| compound | space group | theory | result | lab value |
|---|---|---|---|---|
| Y2ScInN4 | R-3m | DFT (PBE) | elastic constant C13 83.96 GPa; elastic constant C33 324.6 GPa; elastic constant C44 85.29 GPa; Poisson's ratio (Voigt–Reuss–Hill average) 0.251; aggregate compressional wave velocity VP 7.048 km s⁻¹; shear sound speed (polycrystalline) 4.065 km s⁻¹ | - |
| BiSbI6 | No. 149 | PBE+D3(BJ) | elastic constant C13 4.67 GPa; elastic constant C33 17.05 GPa; elastic constant C44 4.23 GPa | - |
| Sr-La compound SrLa | No. 187 | DFT (PBEsol) | elastic constant C13 8.54 GPa; elastic constant C33 42.84 GPa; elastic constant C44 10.60 GPa | - |
| LiGaS2 (lithium gallium sulfide) | No. 160 | PBE+D3(BJ) | elastic constant C13 24.83 GPa; elastic constant C33 70.81 GPa; elastic constant C44 13.15 GPa | - |
| HfZrCN | No. 156 | DFT (PBE) | elastic constant C13 94.70 GPa; elastic constant C33 528.0 GPa; elastic constant C44 111.1 GPa | - |
| TiAsCl | No. 156 | r2SCAN+rVV10 | elastic constant C13 8.96 GPa; elastic constant C33 36.63 GPa; elastic constant C44 9.69 GPa | - |
| ordered Hf0.5Zr0.5NiSn | No. 160 | DFT (PBE) | elastic constant C13 77.73 GPa; elastic constant C33 217.8 GPa; elastic constant C44 78.72 GPa | - |
| Ti3NiO6 (titanium nickel oxide) | No. 146 | DFT (PBE) | elastic constant C13 135.6 GPa; elastic constant C33 268.5 GPa; elastic constant C44 13.66 GPa; Poisson's ratio (Voigt–Reuss–Hill average) 0.420 | - |
| ScAlO3 | R3c | DFT (PBE) | elastic constant C13 92.70 GPa; elastic constant C33 248.9 GPa; elastic constant C44 97.51 GPa; Poisson's ratio (Voigt–Reuss–Hill average) 0.269; aggregate compressional wave velocity VP 8.881 km s⁻¹; shear sound speed (polycrystalline) 4.993 km s⁻¹ | ScAlO3 (Pnma): longitudinal speed of sound = 9.25 km/s (polycrystal, bulk density 4.15 g/cm3), transverse speed of sound = 4.86 km/s (polycrystal, bulk density 4.15 g/cm3) |
| Ru-Fe-Ni compound RuFe2Ni | No. 123 | DFT (PBE) | elastic constant C13 128.8 GPa; elastic constant C33 127.2 GPa; elastic constant C44 94.48 GPa; maximum local spin moment 2.708 Bohr magnetons | - |
| AgCuCl2 (silver copper chloride) | No. 156 | DFT (PBE) | elastic constant C13 33.87 GPa; elastic constant C33 67.35 GPa; elastic constant C44 4.44 GPa; Poisson's ratio (Voigt–Reuss–Hill average) 0.422; aggregate compressional wave velocity VP 3.195 km s⁻¹; shear sound speed (polycrystalline) 1.173 km s⁻¹ | - |
| WVS4 (tungsten vanadium sulfide) | No. 187 | PBE+D3(BJ) | elastic constant C13 10.15 GPa; elastic constant C33 65.67 GPa; elastic constant C44 17.68 GPa; maximum local spin moment 0.621 Bohr magnetons | - |
| ordered Mg0.25Cd0.25Zn0.5S | No. 156 | DFT (PBEsol) | elastic constant C13 45.82 GPa; elastic constant C33 120.6 GPa; elastic constant C44 19.52 GPa | - |
| HfMoN2 | P-6m2 | DFT (PBEsol) | elastic constant C13 222.4 GPa; elastic constant C33 508.9 GPa; elastic constant C44 110.7 GPa; Poisson's ratio (Voigt–Reuss–Hill average) 0.317; aggregate compressional wave velocity VP 6.405 km s⁻¹; shear sound speed (polycrystalline) 3.319 km s⁻¹ | - |
| ScCdInO4 (scandium cadmium indium oxide) | No. 160 | DFT (LDA) | elastic constant C13 106.8 GPa; elastic constant C33 253.8 GPa; elastic constant C44 26.70 GPa | - |
| ordered Ta0.5Nb0.5C | No. 187 | DFT (PBEsol) | elastic constant C13 144.2 GPa; elastic constant C33 762.1 GPa; elastic constant C44 66.93 GPa | - |
| ScSbSe2Te | No. 160 | rev-vdW-DF2 | elastic constant C13 21.01 GPa; elastic constant C33 58.36 GPa; elastic constant C44 22.77 GPa; Poisson's ratio (Voigt–Reuss–Hill average) 0.239 | - |
| Ni2PAs | P-6m2 | DFT (PBEsol) | elastic constant C13 116.6 GPa; elastic constant C33 264.6 GPa; elastic constant C44 61.36 GPa; Poisson's ratio (Voigt–Reuss–Hill average) 0.349; aggregate compressional wave velocity VP 5.846 km s⁻¹; shear sound speed (polycrystalline) 2.817 km s⁻¹ | - |
| AgBiPCl | R3m | PBEsol+D3 | elastic constant C13 55.47 GPa; elastic constant C33 72.93 GPa; elastic constant C44 17.08 GPa; Poisson's ratio (Voigt–Reuss–Hill average) 0.378 | - |
| InAl2P2As | No. 156 | DFT (LDA) | elastic constant C13 43.09 GPa; elastic constant C33 149.6 GPa; elastic constant C44 35.14 GPa | - |
| GaAl4P5 | I-4 | DFT (PBEsol) | elastic constant C13 65.26 GPa; elastic constant C33 129.2 GPa; elastic constant C44 60.96 GPa | - |
| HfTaC2 (hafnium tantalum carbide) | No. 123 | DFT (PBEsol) | elastic constant C13 113.9 GPa; elastic constant C33 692.2 GPa; elastic constant C44 192.2 GPa; Poisson's ratio (Voigt–Reuss–Hill average) 0.203; aggregate compressional wave velocity VP 6.574 km s⁻¹; shear sound speed (polycrystalline) 4.013 km s⁻¹ | - |
| TaNbCP | No. 187 | DFT (PBE) | elastic constant C13 58.11 GPa; elastic constant C33 502.4 GPa; elastic constant C44 61.66 GPa; Poisson's ratio (Voigt–Reuss–Hill average) 0.382 | - |
| Rb4HCl3 | No. 123 | DFT (PBEsol) | elastic constant C13 4.97 GPa; elastic constant C33 36.61 GPa; elastic constant C44 5.34 GPa | - |
| ordered Mg0.5Hg0.5S | No. 160 | DFT (PBE) | elastic constant C13 35.00 GPa; elastic constant C33 84.74 GPa; elastic constant C44 14.98 GPa | - |
| InAlO3 (indium aluminum oxide) | No. 161 | DFT (PBEsol) | elastic constant C13 92.40 GPa; elastic constant C33 251.0 GPa; elastic constant C44 93.67 GPa | - |
| ScGeBiTe4 | No. 160 | DFT (LDA) | elastic constant C13 27.60 GPa; elastic constant C33 67.66 GPa; elastic constant C44 31.01 GPa; Poisson's ratio (Voigt–Reuss–Hill average) 0.243 | - |
| Li2TaSbO6 | No. 148 | DFT (PBE) | elastic constant C13 102.0 GPa; elastic constant C33 279.0 GPa; elastic constant C44 121.2 GPa; Poisson's ratio (Voigt–Reuss–Hill average) 0.219; aggregate compressional wave velocity VP 6.732 km s⁻¹; shear sound speed (polycrystalline) 4.038 km s⁻¹ | - |
| MoSeTe | R3m | DFT (LDA) | elastic constant C13 21.71 GPa; elastic constant C33 61.53 GPa; elastic constant C44 24.68 GPa; Poisson's ratio (Voigt–Reuss–Hill average) 0.217 | - |
| TaRu2Al | P4/mmm | DFT (PBE) | elastic constant C13 139.2 GPa; elastic constant C33 419.0 GPa; elastic constant C44 108.5 GPa; Poisson's ratio (Voigt–Reuss–Hill average) 0.277; aggregate compressional wave velocity VP 5.828 km s⁻¹; shear sound speed (polycrystalline) 3.237 km s⁻¹ | - |
| Ca4Sb2Se | P-6m2 | DFT (PBEsol) | elastic constant C13 21.47 GPa; elastic constant C33 56.29 GPa; elastic constant C44 10.64 GPa | - |
| ordered Sc0.2In0.4Al0.4N | No. 160 | DFT (PBEsol) | elastic constant C13 92.42 GPa; elastic constant C33 319.4 GPa; elastic constant C44 37.81 GPa; Poisson's ratio (Voigt–Reuss–Hill average) 0.337 | - |